DFT results

gas-phase reaction PMe2(SMe) → PMe2 + SMe / PBE0-D3(BJ) / P-S bond distance to the departing ligand in the reactant complex: 2.112 angstrom / Wiberg-Mayer bond order to the leaving group (total): 0.98 / inverse compliance constant of the breaking bond: 230 N/m / Bader charge of the leaving ligand in the reactant: -0.39 e / electronic dissociation energy to frozen fragments: 290 kJ/mol